crystal & space group & system & theory & E$_{surf}$ [J/m^2] \\
\hline
Ca2 Ga3 Pd1 & Cm, #8 & (001) face & r2SCAN & 0.78 \\
Cr1 N3 Sr3 & P6$_3$/m, #176 & (10$\bar{1}$2) face, no spin & r2SCAN & 0.80 \\